{"formula": "Fe2TiO5", "sg": "No. 9", "measured": "Fe2TiO5 (pseudobrookite, Cmcm): formation enthalpy -1753.5 kJ/mol (298 K)", "xc": "r2SCAN+U", "ΔH_f [eV per atom]": -2.28}
{"formula": "Ba3Mn2As2Te2", "sg": "No. 62", "case": "(101) facet", "xc": "r2SCAN+rVV10", "surface energy per unit area [J m-2]": 0.56}
{"formula": "Ti3S4F", "sg": "No. 14", "xc": "r2SCAN+rVV10", "cell volume per atom [Å^3/atom]": 18.1}
{"formula": "GaI3", "sg": "No. 182", "case": "non-spin-polarized", "xc": "r2SCAN+rVV10", "computed band gap [eV]": 1.53}
{"formula": "VNi3P3", "sg": "No. 55", "xc": "r2SCAN+rVV10", "net magnetization [μ_B/atom]": 0.00}
{"formula": "Be15SiB2C6", "sg": "No. 59", "xc": "DFT-HSE06", "computed band gap [eV]": 0.69}
{"formula": "CsSeO2F", "sg": "Pnma", "case": "(010) surface", "xc": "DD-RSH-CAM, as a correction to r2SCAN", "remark": "about 0.7 eV less on a face of like energy", "ionisation energy (DD-RSH-CAM) [eV]": 8.65, "electron affinity χ calculated with DD-RSH-CAM [eV]": 2.32}
{"formula": "TeS5", "sg": "C2", "xc": "r2SCAN+rVV10", "crystal density [g cm⁻³]": 3.07, "E_compound − E_competing phases [meV/atom]": 48, "cohesive energy [eV per atom]": 2.93}
{"formula": "RhIrAl2", "sg": "No. 123", "xc": "DFT-r2SCAN", "bulk modulus B [GPa]": 234}
{"formula": "AlN", "sg": "No. 205", "measured": "AlN (P63mc): density 3.257 g/cm³, cohesive energy 5.76 eV per atom (heats of formation)", "xc": "DFT-r2SCAN", "crystal density [g cm⁻³]": 3.40, "E_compound − E_competing phases [meV/atom]": 459, "cohesive energy [eV per atom]": 5.36}
{"formula": "YScO2(O2)", "sg": "No. 74", "xc": "DFT-r2SCAN", "net magnetization [μ_B/atom]": 0.00}
{"formula": "FeInO3", "sg": "No. 194", "xc": "r2SCAN+U", "ΔH_f [eV per atom]": -1.79}